{"formula": "Zn2RbBr5", "sg": "C2, No. 5", "xc": "DFT-PBEsol", "calculated smallest direct gap [eV]": 3.386}
{"formula": "Al4Ga3P6As", "sg": "R3m, No. 160", "case": "+2.4% (0001) biaxial strain", "xc": "hybrid DFT (HSE06)", "calculated smallest direct gap [eV]": 2.224, "strain energy per atom [meV per atom]": 11.92, "half-trace of the in-plane stress tensor (compression negative) [GPa]": 4.231}
{"formula": "Hg3Zn2S5", "sg": "I-4m2", "xc": "DFT (r2SCAN)", "calculated smallest direct gap [eV]": 0.619}
{"formula": "SnTi2Pb3O9", "sg": "Cm, No. 8", "xc": "HSEsol", "calculated smallest direct gap [eV]": 3.770}
{"formula": "Al2Cd2SiGeO8F2", "sg": "C2, No. 5", "case": "-1.6% axial strain in the [010] direction", "xc": "PBEsol+D3(BJ)", "calculated smallest direct gap [eV]": 2.614}
{"formula": "NaHSe", "sg": "Cc", "xc": "B3PW91", "calculated smallest direct gap [eV]": 4.109, "median of the optical transition energies [eV]": 8.330}
{"formula": "t-ZrO2", "case": "[100], [001] shear strain component = +0.75%", "xc": "DSH", "calculated smallest direct gap [eV]": 6.656, "measured": "ZrO2 (tetragonal, P42/nmc): smallest direct gap = 5.87 eV (film, nanostructure, 5 nm layers in Al2O3 nanolaminate, Al2O3 absorption subtracted, optical transmission and reflection)"}
{"formula": "Ga4AlNP4", "sg": "R3m, No. 160", "case": "-4.5% biaxial (0001) strain at constant perpendicular cell length", "xc": "DFT (LDA)", "remark": "doubtful: the gap is so narrow that the bands may be crossed or inverted", "calculated smallest direct gap [eV]": 0.015}